Computed values

Compound; Method; Remark; Upper-terrace surface diffusion activation energy, hop mechanism [eV]; Ea for hopping along the step foot [eV]; Step-descent barrier by hopping, from the upper step edge [eV]; Excess energy of the hop-down transition state over the terrace-hop transition state [eV]; Activation energy for step descent via the exchange mechanism, starting at the upper edge [eV]; Step-edge (Ehrlich–Schwoebel) barrier for interlayer exchange, descent saddle minus terrace saddle [eV]
a single Cr adatom at a B step (with a triangular microfacet) of Pd(111); r2SCAN+rVV10; "this method missed its lab check on barriers; the adatom is metastable, as it's lower once it enters or rearranges the surface; the slab's magnetism may be an artefact"; 0.059; 0.432; 0.646; 0.642; 0.215; 0.211